Simulation summary

At the r2SCAN+SOC level, Rh6Sn4B (space group No. 194) (r2SCAN structure) shows a ballistic conductance per area (across the (0001) plane) of 0.282 ×10¹⁵ S/m², a ballistic conductance per area (across the (10-10) plane) of 0.176 ×10¹⁵ S/m², a ballistic conductance per area (across the (11-20) plane) of 0.176 ×10¹⁵ S/m² and a ballistic conductance per area (across the (10-11) plane) of 0.187 ×10¹⁵ S/m². According to LAK, delta′-Ti2N (space group I41/amd) (r2SCAN structure) has a ballistic conductance per area (across the (001) plane) of 0.337 ×10¹⁵ S/m², a ballistic conductance per area (across the (100) plane) of 0.446 ×10¹⁵ S/m², a ballistic conductance per area (across the (110) plane) of 0.473 ×10¹⁵ S/m², a ballistic conductance per area (across the (101) plane) of 0.438 ×10¹⁵ S/m² and a ballistic conductance per area (across the (111) plane) of 0.461 ×10¹⁵ S/m².